compound; space group; system; functional; remark; result
CoPt2Ni3 intermetallic; Cm; (010) surface, 5.3 Å thick; HISS; -; "near-Fermi-level density of states (DOS, window half-width ≈ 0.2 eV) 0.240 states/eV per atom; spin polarization near the Fermi level -4.40 %; largest atomic spin magnetic moment 2.530 μB"
CdCN2; R-3m; Zn substituting for Cd, 1 in 8; r²SCAN+SOC; doubtful: it includes the strain energy of another functional's geometry; substitution energy -0.1 eV
scandium indium aluminum nitride (ScInAlN3); C2/c; (010) surface, 9.3 Å thick; TM; doubtful: it includes the strain energy of another functional's geometry; surface energy σ 2.4 J/m^2
Cs2Rb2Cd4SbAs3; I4mm; -; PBEsol; doubtful: the gap is so narrow that the bands may be crossed or inverted; theoretical bandgap energy 0.1 eV